rev-vdW-DF2 predicts that a Ni cluster of 3 atoms on the Si(111) surface, each top Si site bearing a single CH₃ (lowest-energy isomer identified, without surface reaction) (remark: the same calculation in r2SCAN+rVV10 missed its lab check; an atom lies within the surface; may include a change of the surface itself; the lowest form lies wholly beneath the top layer; a much lower form may have been missed; the flat form isn't level) has an energy to remove one atom from the cluster as an isolated adatom of 0.43 eV.